Calculated properties

We ran rev-vdW-DF2 on MoOCl4 on CO/Mo(110) at a precoverage of 10.7 CO/nm² (surface cell area 1.12 nm²) (remark: this method missed its lab check on clean surfaces; a pose with a barely broken bond is lower; an adsorbed state may be short-lived; it may split as it lands) and found that its adsorption energy E_ads (negative = bound) is -0.34 eV.
When N2H4 adsorbed on Ru(0001) precovered with 5.9 C2H5 per nm² (1.02 nm² cell) is calculated with RPBE//rev-vdW-DF2 (remark: the same calculation in rev-vdW-DF2 missed its lab check on clean surfaces), the adsorption energy E_ads (negative = bound) is 0.64 eV and the adsorption energy difference from the bare surface (positive if weaker) is 1.42 eV.